Computed values

compound & symmetry & case & functional & remark & result \\
\hline
GaPd$_{5}$Zr & P4/mmm, tetragonal & - & WC & - & density of electronic states g(E) within roughly 0.4 eV on either side of the Fermi level 0.211 states/eV per atom \\
RhNi$_{3}$La$_{2}$Ge$_{4}$ & C222, orthorhombic & substitutional As on the Ge site (site 1 of 3), 1-in-12 replacement & HSE06 & - & density of electronic states g(E) within roughly 0.4 eV on either side of the Fermi level 0.468 states/eV per atom \\
CaCoGa4 & Pmma & - & PBEsol & - & density of electronic states g(E) within roughly 0.4 eV on either side of the Fermi level 0.324 states/eV per atom; G$_{Hill}$ 50.46 GPa; Hill Young's modulus E$_{H}$ 125.4 GPa; ν$_{VRH}$ 0.242; polycrystalline longitudinal elastic wave velocity v$_{l}$ 4.862 km/s; polycrystalline transverse sound velocity 2.836 km/s \\
RuO$_{2}$ & Pa$\bar{3}$, cubic & substitutional S on the O site, 1-in-32 replacement & AM05 & - & density of electronic states g(E) within roughly 0.4 eV on either side of the Fermi level 0.569 states/eV per atom \\
TiFeP & P-62m & - & HSE06 & - & density of electronic states g(E) within roughly 0.4 eV on either side of the Fermi level 0.335 states/eV per atom \\
PdZrMg & P31m, trigonal & neutral B interstitial defect, 27-atom supercell & HISS & doubtful: the average over energy may be far from the value at the Fermi level itself, and can even change the other way & density of electronic states g(E) within roughly 0.4 eV on either side of the Fermi level 0.583 states/eV per atom \\
LaYOs4 & F-43m & neutral Y vacancy, 48-atom cell & r²SCAN+SOC & - & density of electronic states g(E) within roughly 0.4 eV on either side of the Fermi level 1.015 states/eV per atom \\
Ta$_{3}$TiC$_{2}$Sn$_{2}$ & P3m1, trigonal & neutral C vacancy (next to 6 Ta), 32-atom supercell & v2-sregTM & - & density of electronic states g(E) within roughly 0.4 eV on either side of the Fermi level 0.524 states/eV per atom \\
Cs2PdCuCl6 & I4/mmm & - & r²SCAN+SOC & - & density of electronic states g(E) within roughly 0.4 eV on either side of the Fermi level 0.261 states/eV per atom \\
V$_{3}$B$_{2}$ & P4/mbm, tetragonal & substitutional Li on the vanadium site (12-fold site), 1-in-18 replacement & r2SCAN & - & density of electronic states g(E) within roughly 0.4 eV on either side of the Fermi level 0.416 states/eV per atom \\
In$_{2}$Pd & C2/m, monoclinic & substitutional Sn on the In site (11-fold site), 1-in-24 replacement & PBEsol & - & density of electronic states g(E) within roughly 0.4 eV on either side of the Fermi level 0.371 states/eV per atom \\
AgMg$_{2}$Ca$_{3}$ & P4/mmm, tetragonal & - & OFR2 & - & density of electronic states g(E) within roughly 0.4 eV on either side of the Fermi level 0.766 states/eV per atom \\
InAg$_{6}$Sb & P4/mmm, tetragonal & - & HSE06 & - & density of electronic states g(E) within roughly 0.4 eV on either side of the Fermi level 0.234 states/eV per atom \\
Al$_{4}$Ru$_{6}$WTi & Pmmm, orthorhombic & - & BEEF-vdW & - & density of electronic states g(E) within roughly 0.4 eV on either side of the Fermi level 0.495 states/eV per atom \\
LaIr2Ge & I41/amd & neutral Ir vacancy (site 2 of 3), 32-atom cell & r2SCAN & - & density of electronic states g(E) within roughly 0.4 eV on either side of the Fermi level 0.434 states/eV per atom \\
ScSe & P6$_{3}$/mmc, hexagonal & neutral Se vacancy (site 2 of 2), 32-atom supercell & HISS & - & density of electronic states g(E) within roughly 0.4 eV on either side of the Fermi level 0.362 states/eV per atom \\
GaAu$_{4}$La$_{2}$Ge$_{3}$ & C222, orthorhombic & substitutional Sn on the Ge site (4-fold site), 1-in-9 replacement & EV93 & - & density of electronic states g(E) within roughly 0.4 eV on either side of the Fermi level 0.368 states/eV per atom \\
V$_{3}$Zr$_{4}$N$_{7}$ & R3m, rhombohedral & substitutional S on the N site (site 7 of 7), S doping level: 4.76% & r²SCAN+rVV10 & doubtful: the cells may be in different spin or electronic states, so their differences needn't come from the stated change & density of electronic states g(E) within roughly 0.4 eV on either side of the Fermi level 0.494 states/eV per atom; total spin moment m$_{s}$ of the cell 15.85 μB \\
AuSr$_{2}$ & Pnnm, orthorhombic & neutral native Sr interstitial, 24-atom supercell & vdW-DF2 & - & density of electronic states g(E) within roughly 0.4 eV on either side of the Fermi level 0.619 states/eV per atom \\
η2-CuAl & - & substitutional Ga on the Cu site (site 2 of 3), Ga doping level: 20% & OFR2 & - & density of electronic states g(E) within roughly 0.4 eV on either side of the Fermi level 0.283 states/eV per atom \\
RuMoTi$_{2}$ & P4/mmm, tetragonal & neutral Ru vacancy, 32-atom supercell & HSE06 & - & density of electronic states g(E) within roughly 0.4 eV on either side of the Fermi level 0.761 states/eV per atom \\
Ge$_{3}$Sb$_{2}$Se$_{3}$Te$_{3}$ & Cm, monoclinic & substitutional Cu on the Ge site (site 2 of 3), 1-in-9 replacement & rVV10 & - & density of electronic states g(E) within roughly 0.4 eV on either side of the Fermi level 0.266 states/eV per atom \\
Al$_{2}$RuNiLa & P4/nmm, tetragonal & - & PBEsol & - & density of electronic states g(E) within roughly 0.4 eV on either side of the Fermi level 0.714 states/eV per atom \\
Sc2PSb & P4/mmm & - & rev-vdW-DF2 & - & density of electronic states g(E) within roughly 0.4 eV on either side of the Fermi level 0.165 states/eV per atom \\
Tl5Te3 & I4/mcm & - & LDA & - & density of electronic states g(E) within roughly 0.4 eV on either side of the Fermi level 0.438 states/eV per atom \\
Al$_{2}$Mo$_{2}$TaW$_{3}$ & Pmm2, orthorhombic & - & HSEsol & - & density of electronic states g(E) within roughly 0.4 eV on either side of the Fermi level 0.255 states/eV per atom; G$_{Hill}$ 147.6 GPa; Hill Young's modulus E$_{H}$ 372.7 GPa; maximum phonon frequency at Γ (simulation cell) 364.4 1/cm; ν$_{VRH}$ 0.262; polycrystalline longitudinal elastic wave velocity v$_{l}$ 5.854 km/s \\
Sc$_{4}$CSe$_{3}$ & Cmmm, orthorhombic & - & SOGGA & - & density of electronic states g(E) within roughly 0.4 eV on either side of the Fermi level 0.366 states/eV per atom \\
Mg2Ga5 & I4/mmm & - & HSE06 & - & density of electronic states g(E) within roughly 0.4 eV on either side of the Fermi level 0.208 states/eV per atom \\
ScV3B8 & P6/mmm & neutral Sc vacancy, 48-atom cell & HSEsol & - & density of electronic states g(E) within roughly 0.4 eV on either side of the Fermi level 0.240 states/eV per atom \\
Pt4SSe5Te2 & P3m1 & I substituting for Te (site 1 of 2), 1 in 6 & optB88-vdW & - & density of electronic states g(E) within roughly 0.4 eV on either side of the Fermi level 0.323 states/eV per atom \\
Zn$_{3}$PdBa$_{4}$ & Pmm2, orthorhombic & substitutional In on the Zn site (site 3 of 3), 1-in-12 replacement & r2SCAN & - & density of electronic states g(E) within roughly 0.4 eV on either side of the Fermi level 0.826 states/eV per atom \\
SnY$_{3}$Ge$_{3}$ & Cmcm, orthorhombic & - & PBEsol & - & density of electronic states g(E) within roughly 0.4 eV on either side of the Fermi level 0.354 states/eV per atom; alloy formation enthalpy from the Cmcm parent compounds Y$_{3}$Ge$_{4}$ and Y$_{3}$Sn$_{4}$ -25.90 meV/atom \\